First-principles data

Calculations on CoYGe2 (Cmcm) with DFT (r2SCAN) yield a D_calc of 6.95 g/cm³, a signed distance to the hull of all other phases (positive above) of 2 meV atom⁻¹, a cohesive energy of 4.76 eV atom⁻¹ and a DOS at E_F of 0.43 per eV per atom. Experiment gives Lu2PbSe4 (Pnma) a density of 7.8206 g/cm³ (orthorhombic, calculated from X-ray cell). With r2SCAN+rVV10, we obtain for Lu2PbSe4 (Pnma) a D_calc of 7.88 g/cm³, a signed distance to the hull of all other phases (positive above) of 4 meV atom⁻¹ and a cohesive energy of 4.98 eV atom⁻¹. Calculations on BeZnSe2 (Pmn2_1) with DFT (r2SCAN) yield a D_calc of 4.85 g/cm³. With DFT (r2SCAN), we obtain for Gd2Na2Cs4H3F9 (Pm-3m) a D_calc of 4.65 g/cm³, a signed distance to the hull of all other phases (positive above) of 30 meV atom⁻¹ and a cohesive energy of 4.14 eV atom⁻¹.